First-principles data

ZnGeF₄ (space group P1̄) by r2SCAN+rVV10 -> energy above hull 76 meV/atom, cohesive energy 3.92 eV/atom, density 4.53 g/cm³
La₂GeP (space group Cmcm) by r2SCAN+rVV10 -> states at the Fermi level 0.39 per eV per atom
K₂MgU₂Se₆ (space group C2/m) by r2SCAN+rVV10 -> band centre from the Fermi level (filled shells, Se 4p) -2.77 eV
Li₃Tb₂TmSe₆ (space group C2/m) by r2SCAN shifted to the HSE06 gap -> refractive index at 589 nm (perpendicular to the ab plane) 2.54, refractive index at 589 nm (along a) 2.69, refractive index at 589 nm (along b) 2.69
Sr₁₀Mg₅W₂Mo₃O₃₀ (space group C2/m) by r2SCAN meta-GGA -> mean Bader charge (Sr) 1.64 e, mean Bader charge (Mg) 1.76 e, mean Bader charge (W) 3.13 e, mean Bader charge (Mo) 2.87 e, mean Bader charge (O) -1.34 e
Mn₂VO₄ (space group P1) by r2SCAN+U -> mean Bader charge (Mn) 1.57 e, mean Bader charge (V) 2.11 e, mean Bader charge (O) -1.31 e
Mg₃AgGa₄ (space group Immm) by r2SCAN meta-GGA -> nearest neighbours (Ag–Ga) 2.62 Å, nearest neighbours (Mg–Ga) 2.82 Å
LaTi4Se8 (space group R-3m) by r2SCAN meta-GGA -> states at the Fermi level 0.53 per eV per atom